Computed values

When MgPtTaO6 (P42nm, no. 102) is calculated with DFT (r2SCAN), the root-mean-square displacement of oxygen along the c axis at 298 K is 0.069 Å and the rms vibrational amplitude of oxygen in a direction perpendicular to c at 298 K is 0.077 Å.

When Ti2FeCo (P4/mmm, no. 123) is calculated with r2SCAN with spin–orbit coupling, the anisotropy constant K is -0.025 MJ/m³ and the MAE is -0.0042 meV per magnetic atom.

We ran r2SCAN+rVV10 with HSE06 band edges on S on the F site in C22H8F8 (P-1, no. 2) (Wyckoff position 2i (0.49, 0.99, 0.35), at the chemical potential limit that most favours the defect) (remark: further charges may be stable) and found that its ΔEf(q = 0) with the Fermi energy at the VBM is 0.70 eV.

When SrAg2AsS4 (I222, no. 23) is calculated with DFT (r2SCAN), the hull distance is 104 meV atom⁻¹, the cohesive energy Ec is 3.42 eV/atom, the electronic DOS g(EF) is 0.07 per eV per atom and the bare electronic specific heat coefficient γ is 1.28 mJ/(mol K²).

When interstitial C in a-TeO (atomic ratio Te:O = 33.3:66.7) (site-averaged, EF at VBM, referenced to graphite) is calculated with DFT (r2SCAN) (remark: the same calculation in HSE06 failed its lab check; a learned potential made the glass), the E_f (q = +4) is -5.22 eV, the E_f (q = +3) is -3.44 eV, the E_f (q = +2) is -2.50 eV and the E_f (q = 0) is 1.00 eV.

When NbN(100) (Fm-3m) on a Bi12GeO20(100) (I23) substrate is calculated with r2SCAN+rVV10, the dipole-induced potential shift at the interface is -0.08 eV.

We ran r2SCAN+U+rVV10 on Tl2Fe2Cl7 (Cm) and found that its effective mass of electrons along the crystallographic b axis is 45 m_0.

When a-SiMgLaOx (Si:Mg:La = 55:24:21) is calculated with r2SCAN+U with HSE06's shift (remark: a learned potential made the glass), the computed band gap energy by the Tauc method is 6.495 eV and the refractive index n at λ = 633 nm is 1.670.

We ran r2SCAN+rVV10 on RuB2(110) (Pmmn) on a Pb2ZrTiO6(100) (I4mm) [perovskite (110)] substrate (remark: this method failed a lab check: work of separation) and found that its work of separation per unit area is 1.82 J m-2.

We ran r2SCAN with spin–orbit coupling on CrNi (P4/mmm, no. 123) and found that its Cr orbital magnetic moment (spin quantization axis along c) is -0.008 μ_B, its Ni orbital magnetic moment (spin quantization axis along c) is 0.015 μ_B and its orbital contribution to the Cr magnetic moment with spins oriented along the a axis is -0.001 μ_B.

We ran r2SCAN+rVV10 on NbAs(001) (I41md) on a V(100) (Im-3m) substrate (remark: the work of separation and contact potential missed their lab checks) and found that its work of separation per unit area is 3.08 J m-2 and its work function difference (NbAs minus V) is 0.61 eV.

We ran DFT (r2SCAN) on Co5Ir (C2/m, no. 12) and found that its Ir-site Vzz is -3.36 ×10²¹ V/m², its Ir-site field-gradient asymmetry parameter is 0.24, its size of the Ir NMR quadrupolar coupling CQ is 66.4 MHz and its highest-frequency Ir NQR line is 33.5 MHz.

When zinc oxide (P63mc, no. 186) is calculated with DFT (r2SCAN), the root-mean-square displacement of zinc along the c axis at 298 K is 0.088 Å, the rms vibrational amplitude of zinc in a direction perpendicular to c at 298 K is 0.087 Å, the root-mean-square displacement of oxygen along the c axis at 298 K is 0.085 Å and the rms vibrational amplitude of oxygen in a direction perpendicular to c at 298 K is 0.084 Å.

We ran DFT (r2SCAN) on SrSO3 (P21/m) (at 600 K) and found that its heat-capacity-weighted anharmonic linewidth-to-frequency ratio in percent is 4.9.

When Sr4Ag (Fdd2, no. 43) is calculated with DFT (r2SCAN), the electronic DOS g(EF) is 0.78 per eV per atom and the bare electronic specific heat coefficient γ is 9.20 mJ/(mol K²).

We ran hybrid DFT (HSE06) on interstitial O in cristobalite-type BAsO4 (I-4) and found that its E(+/2+) - E_VBM is 0.72 eV, its E_CBM - E(+/2+) is 6.14 eV, its E(0/+) - E_VBM is 2.14 eV, its donor ionization energy (0/+) is 4.72 eV, its acceptor ionization energy (−/0) is 4.02 eV and its E_CBM - E(−/0) is 2.84 eV.

We ran DD-RSH-CAM on the O vacancy in barium calcium tungstate (I4/m, no. 87) (4e site (0, 0, 0.27)) (remark: further charges may be stable) and found that its donor ionization energy (0/+) is 0.90 eV.

We ran DFT (r2SCAN) on Y8PdZn2 (C2/m, no. 12) and found that its total magnetic moment per atom is 0.00 μ_B/atom.

When LaIr2Al3 (Cmcm, no. 63) is calculated with DFT (r2SCAN), the size of the Ir NMR quadrupolar coupling CQ is 523 MHz and the highest-frequency Ir NQR line is 263 MHz.

We ran r2SCAN+rVV10 with HSE06 band edges on a Cd interstitial in MgCd3S4 (P-43m, no. 215) (remark: further charges may be stable) and found that its E(+/2+) - E_VBM is 2.53 eV, its E_CBM - E(+/2+) is 0.17 eV, its E(0/+) - E_VBM is 2.64 eV and its donor ionization energy (0/+) is 0.06 eV.

When the 197Au Mössbauer parameters of AuIrF6 (P-1, no. 2) is calculated with r2SCAN+rVV10, the ΔEQ(Au) is -2.00 mm/s, the Au-site Vzz is -18.4 ×10²¹ V/m² and the Au-site field-gradient asymmetry parameter is 0.38.

When Mg3MnO4 (I4/mmm) is calculated with r2SCAN with spin–orbit coupling, the Mn orbital magnetic moment (spin quantization axis along c) is 0.003 μ_B and the orbital magnetic moment of manganese with spins along [110] is 0.003 μ_B.

When MnFe2Zn (P4/mmm) is calculated with r2SCAN with spin–orbit coupling, the Mn orbital magnetic moment (spin quantization axis along c) is 0.000 μ_B, the Fe orbital magnetic moment (spin quantization axis along c) is 0.047 μ_B, the Zn orbital magnetic moment (spin quantization axis along c) is -0.002 μ_B, the orbital contribution to the Mn magnetic moment with spins oriented along the a axis is 0.005 μ_B, the orbital contribution to the Fe magnetic moment with spins oriented along the a axis is 0.054 μ_B and the orbital contribution to the Zn magnetic moment with spins oriented along the a axis is -0.003 μ_B.

When Mn3CrP6Te2O24 (P1, no. 1) is calculated with hybrid DFT (HSE06), the computed minimum vertical gap between the valence and conduction bands is 2.63 eV and the computed electronic band gap Eg with SOC included is 2.63 eV.